First-principles data

Calculations on tetragonal RhCuAl3 (space group #107) with optB88-vdW yield a density of states within about 0.2 eV of the Fermi level of 0.336 states/eV per atom. With r2SCAN, we obtain for monoclinic titanium disulfide (space group #14) a mean distance from the S site to its first shell of neighbours of 2.494 Å. Calculations on tetragonal Li2AgAsS4 (space group #121) with optB88-vdW yield a volume of 21.0 Å³/atom. With optPBE-vdW, we obtain for triclinic Mg2Ag2Ga2SeS5 (space group #1) a volume of 23.3 Å³/atom. Calculations on rhombohedral In5NAs3Sb (space group #160) (at 2 GPa) with PBEsol yield a lowest optical phonon at the zone centre (negative if imaginary) of 23.99 cm⁻¹. Calculations on Ti4C2AsP (space group P-6m2) (on the lattice of Ti4C2SbP) with AM05 yield a computed band gap of 0.00 eV. Calculations on orthorhombic Sc2HfC2 (space group #71) with PBEsol yield a density of states within about 0.4 eV of the Fermi level of 0.445 states/eV per atom. Calculations on trigonal InAl2As2Bi (space group #156) (on the lattice of InAl2As2Sb) with PBEsol0 yield a computed band gap of 0.99 eV.